Simulation summary

| compound | symmetry | functional | density ρ [g cm⁻³] | energy above the convex hull of competing phases [meV/atom] | cohesive energy E_c [eV per atom] |
|---|---|---|---|---|---|
| RbLu2O2F3 | Cmmm, orthorhombic | r²SCAN | 6.75 | 75 | 5.98 |